Calculated properties

Ca$_{3}$GeSe$_{4}$ (R$\bar{3}$m, No. 166)
functional: r2SCAN+rVV10 with the gap of HSE06, with independent particles
film k at 193 nm: 1.82
refractive index n of the film at 193 nm: 1.39